Computed values

Within DFT-PBEsol, tetragonal Al3CuP2S2 in P-4m2 (remark: doubtful) is found to have a static εr of 9.9.

triclinic C30H36Br2N2O4 in P-1 (at 0.5 GPa) was studied in rVV10 (remark: doubtful: the cell isn't fully relaxed), where its theoretical direct band gap equals 1.755 eV.